| Crystal | Space group | System | Method | z(N) − z(highest film atom) [Å] | d$_{min}$(N_ads–W) [Å] |
|---|---|---|---|---|---|
| WC | P$\bar{6}$m2 | freestanding 0.71-nm-thick (0001)-oriented thin film, ordered array of 6.8 nitrogen adatoms per nm² on the upper face of 5 atomic layers ending in tungsten on both sides | r²SCAN | 1.11 | 1.95 |